Within LDA + Landauer transport, substitutional Mn on Co sites at the Σ11 (113)[1-10] STGB in fluorite CoSi2 (2.13 at/nm² of solute) (remark: the same calculation in r2SCAN missed its lab check on pure metals' clean boundaries; the functionals differ widely on the added resistance; what a magnetic solute adds depends strongly on the functional; the functionals differ on the solute's moment; may not be converged) is found to have a specific resistance of the spin-up channel of 4.18 fΩ m² and a spin-down specific resistance of 3.61 fΩ m².
Within DFT-r2SCAN, O trapped at a vacancy of Rh in RhSi (Pnma) (O next to 3 Si) is found to have a d_min(O-Si) of 1.74 Å and an off-centre distance of oxygen from the closest ideal rhodium site (vacated) of 1.20 Å.
W (wolfram) (Im-3m) (relaxed [111] tensile loading at a fixed hydrostatic pressure of 4 GPa, with the pressurized crystal as the stress and strain reference) was studied in DFT-r2SCAN, where its strain enthalpy at 30% tensile strain equals 845.5 meV/atom.
The reaction Si-O + H2O → Si-OH + H-O of one molecule with one Si-O bond in standard-density a-SiO2 network prepared by the bond-switch technique (representative scissile bond of 1.61 Å, attacked Si center 4-fold coordinated by O, departing O 2-fold by Si with a bond angle of 166°) was studied in transition-state theory on r²SCAN+rVV10 (remark: not checked against measurements; the glass is a bond-switching model; the highest of 2 saddles; rough, as the saddle's unstable mode wasn't resolved; the attacked bond doesn't fully break; a higher saddle may lie on the way; no tunnelling or back reaction), where its log10 of the attempt frequency in s⁻¹ at 25 °C, including the zero-point energy factor equals 10.9, its log10 of the reaction rate constant k in s⁻¹ at 400 °C, starting from the molecular precursor state beside the bond equals -3.6, its log₁₀ of the pseudo-first-order rate constant per bond in s⁻¹, in equilibrium with gas at 1 bar and 400 °C equals -7.0, its log10 of the attempt frequency in s⁻¹ at 400 °C, including the zero-point energy factor equals 10.7, its log10 of the reaction rate constant k in s⁻¹ at 900 °C, starting from the molecular precursor state beside the bond equals 2.4 and its log₁₀ of the pseudo-first-order rate constant per bond in s⁻¹, in equilibrium with gas at 1 bar and 900 °C equals -1.9.